DFT results

- NbN (P-6m2), Au migration by the vacancy mechanism, on Nb's site, paired with a vacancy of Nb: r2SCAN meta-GGA Bader charge of Au (in the lowest state) 0.06 e, magnetic moment of Au (in the lowest state) 0 μB, relaxation volume (in the lowest state) -1.6 Å³, shortest Au-N distance (in the lowest state) 2.38 Å, shortest Au-Nb distance (in the lowest state) 2.81 Å
- bare (111)-oriented gold surface, surface Au atom (bonded to H and 9 Au; 0.1 Å above the adsorbate-free surface's top heavy atom; one of 4 alike) beside the adsorbed product of the step H2 → H* + H* (H2 dissociates at a bond to H), adsorbate coverage of 0.86 per nm²: r²SCAN on r²SCAN+rVV10 geometries (remark: the real surface's full reconstruction is left out; the product may have lower forms) Bader charge of Au (ground state) 0.00 e, Bader charge of Au (with the core hole, counting its charge) 0.32 e, range of the initial-state Au 4f7/2 shifts over the like atoms (highest less lowest) 0.09 eV
- IrO₂ (No. 136), Auᵢ diffusion: r2SCAN meta-GGA (remark: a structure wasn't relaxed in its final electronic state) Bader charge of Au (in the lowest state) 0.66 e, magnetic moment of Au (in the lowest state) 0 μB, relaxation volume (in the lowest state) 14.9 Å³, shortest Au-O distance (in the lowest state) 2.00 Å, shortest Au-Ir distance (in the lowest state) 2.46 Å
- MoP (No. 187), Auᵢ diffusion: r2SCAN meta-GGA Bader charge of Au (in the lowest state) -0.74 e, magnetic moment of Au (in the lowest state) 0 μB, relaxation volume (in the lowest state) 24.8 Å³, shortest Au-P distance (in the lowest state) 2.34 Å, shortest Au-Mo distance (in the lowest state) 2.58 Å